First-principles data

a-InGaZnO4 (cooling rate 3 K/ps), Ga atom (bonded to 4 O; 3.55 Å from the defect) at an O vacancy holding one H (charge +1; as H on metal; the missing O was bonded to 3 In and 1 Zn; nearest metals Zn at 2.0 Å, In at 2.0 Å, In at 2.7 Å, In at 3.1 Å and Ga at 3.3 Å) / HSE06 on r²SCAN geometries (remark: such values missed their lab check; a learned potential made the glass) / ⁷¹Ga quadrupolar coupling constant C_Q -11.6 MHz